| Compound | Case | Method | Remark | Result |
|---|---|---|---|---|
| amorphous Ga2O3 | O vacancy with one H 2.9 Å away (charge 0; as H on metal; the missing O was bonded to 3 Ga; the metals nearest to the vacant site are Ga at 1.4 Å, Ga at 1.8 Å, Ga at 2.6 Å, Ga at 3.4 Å and Ga at 3.5 Å) | LAK on r²SCAN geometries | not checked against measurements; a learned potential made the glass; this form is never the stable one in HSE06 | standard deviation of the whole ESR pattern from In, Ga and H hyperfine splittings 89.2 mT; standard deviation of the whole ESR pattern from In, Ga and H hyperfine splittings (without the nucleus that adds most) 13.1 mT; participation ratio of the spin (as a share of a cell of about 180 atoms) 0.033 |
| amorphous multicomponent oxide with In, Ga and Zn cations in a mole ratio of 1:4:1 | O vacancy (charge +1; the missing O was bonded to 2 Ga and 1 Zn; nearest metals Ga at 1.7 Å, Ga at 2.5 Å, Zn at 2.6 Å, Ga at 2.9 Å and Ga at 3.5 Å) | r²SCAN | not checked against measurements; a learned potential made the glass; it may ionize in a larger cell; this form is never the stable one in HSE06 | standard deviation of the whole ESR pattern from In, Ga and H hyperfine splittings 135.4 mT; standard deviation of the whole ESR pattern from In, Ga and H hyperfine splittings (without the nucleus that adds most) 19.4 mT; participation ratio of the spin (as a share of a cell of about 170 atoms) 0.027 |